compound; symmetry; system; method; energy of formation [eV per atom]
Zr6NiSb2; P-62m; -; r2SCAN; -0.65
Mg2NiRhAs2; #31; -; r2SCAN; -0.55
IrTaO4; #109; -; r2SCAN; -2.06
SrCu2O4; #128; -; r²SCAN+U; -1.36
ZnIn2SiN4; #33; -; r2SCAN; -0.50
In7HfV7O28(CO4); #8; -; r²SCANh; -2.27
Pd4Be19; #215; non-spin-polarized; r²SCAN+rVV10; -0.24
Ba3Sc10Ru8; P4/mmm; -; r2SCAN; -0.43
SrN2; #139; -; r2SCAN; -0.65
Ta3Ru8Al5; #123; -; r2SCAN; -0.80
Ra2BaTe3; #164; -; HSE06; -1.96
SrCaHf2O6; P42/nmc; -; r²SCAN+rVV10; -3.71
ScMg7; Fm-3m; no spin; r2SCAN; 0.02
Mg2MnGeO6; R-3; -; r²SCAN+U; -2.41
MnIrTe4; P-3m1; -; PBEsol; -0.20
CuZn2Al; #25; -; r2SCAN; -0.05
SrGd2HfO6; #36; -; r2SCAN; -3.53
Ca3Nb4O12F2; #15; -; r2SCAN; -3.28
Sc2TeSe2; #44; -; r²SCAN+rVV10; -1.73
CoMnO2; #166; -; r2SCAN; -1.48
Ti2TaHg2N2; P-3m1; -; r2SCAN; -1.05
La3Au3Sb4; #220; -; r2SCAN; -1.09
Sr5V3O13; #176; -; HSE06; -2.88
In4Hf3O12; #2; -; r2SCAN; -2.72